Calculated properties

1. Y2CoCuC [P4/mmm]: PBEsol V/N 17.0 Å³ per atom